Calculated properties

When GaCuI4 (space group I-4, tetragonal) is calculated with HSE06 (remark: without LO-TO splitting), the top zone-centre optical mode is 216 cm^-1. When TaVPd2Si4 (space group P4/mmm) is calculated with N12, the electronic density of states near the Fermi level (within about 0.2 eV) is 0.574 states/eV per atom, the C11 is 207.1 GPa, the C12 is 214.6 GPa, the C13 is 189.6 GPa, the C33 is 245.0 GPa and the C44 is 35.95 GPa. We ran AM05 on PtPdSr2O6 (space group P312, trigonal) (remark: doubtful: it includes the strain energy of another functional's geometry) and found that its SrPdO3–SrPtO3 mixing energy (P6322 endmembers as reference) is -2.395 meV/atom. When Pd2TiMg (space group Fm-3m, cubic) is calculated with HSE06, the bulk modulus is 137 GPa. When ordered HgSe0.4Te0.6 (space group R3m, rhombohedral) is calculated with MACE-MPA-0+D3(BJ) (machine-learned potential), the average volume per atom is 33.1 Å3/atom. We ran GGA-PBEsol on Gd2Si2O7 (space group C2/m, monoclinic) (-0.75% isotropic strain within the (100) plane) and found that its lowest Γ-point phonon frequency excluding acoustic modes (imaginary reported as negative) is 74.29 cm^-1. We ran LAK on Sn2GeSi9 (space group P3m1, trigonal) and found that its average volume per atom is 23.1 Å3/atom. We ran HSEsol on Pt2Hf2Ca (space group I4/mmm, tetragonal) and found that its electronic density of states near the Fermi level (within about 0.2 eV) is 0.334 states/eV per atom. We ran SCAN0 on ordered Ga0.5Al0.5As0.5Sb0.5 (space group Pmc2_1, orthorhombic) and found that its average volume per atom is 25.3 Å3/atom. We ran r²SCAN on PtPd5Fe2 (space group I4/mmm, tetragonal) and found that its ΔEf is -0.19 eV per atom. When In2ZnLaAg (space group I4mm, tetragonal) is calculated with r²SCAN, the electronic density of states near the Fermi level (within about 0.2 eV) is 0.469 states/eV per atom, the orientationally averaged unscreened plasma frequency is 5.003 eV, the ωp (basal plane) is 5.282 eV, the intraband plasma frequency ωp (E ∥ c) is 4.392 eV, the direction-averaged ρλ is 14.18 10⁻¹⁶ Ω m² and the ρ0λ within the basal plane is 12.93 10⁻¹⁶ Ω m². We ran PBEsol+D3(BJ) on Mg2CaP2 (space group P-3m1, trigonal) (uniaxially strained by -3.6% along [0001]) and found that its average volume per atom is 20.1 Å3/atom. When CoIrW2 (space group P4/mmm, tetragonal) is calculated with HSEsol, the lowest Γ-point phonon frequency excluding acoustic modes (imaginary reported as negative) is 120.1 cm^-1. We ran r²SCAN on ordered Sn0.5Ge0.25Si0.25O2 (space group Cmm2, orthorhombic) and found that its me* is 0.26 mₑ. We ran GGA-PBEsol on Mg2Bi2S4IBr (space group Cm) and found that its Hill shear modulus is 25.37 GPa, its E_Hill is 63.55 GPa, its maximum phonon frequency at Γ (simulation cell) is 324.1 cm^-1, its MgBiS2Br–MgBiS2I mixing energy (C2/m endmembers as reference) is -2.922 meV/atom, its ν (Hill average) is 0.252 and its polycrystalline P-wave velocity is 3.721 km s⁻¹. When In2NSb (space group Pmc2_1, orthorhombic) is calculated with r2SCAN-L, the ΔEf is 0.06 eV per atom.